Crystal  Space group  Case  Theory  Workfunction [eV]
WRu3Si2 (110) surface  P4/mmm  8.1 Å thin film  r²SCAN  4.77
Cr3Rh4 (001) surface  C2/m  11.6 Å thin film  WC  3.99
BaIr2In5 (010) surface  Immm  11.8 Å thin film  HSE  3.60
Sc5RhAg4 (101) surface  P4/mmm  13.0 Å thin film  optB88-vdW  3.59